Formula; Symmetry; System; Functional; Remark; Result
CsAuNH3; C2/c; Cd substituting for Au, 1 in 8; PBEsol; doubtful; "net μ_spin per cell 0.332 Bohr magnetons; largest local magnetic moment (spin contribution) 0.022 Bohr magnetons"
(100) BaAl₂Te₄ surface; #125; 12.7-Å-thick slab; HISS; -; CBM depth below vacuum 3.35 eV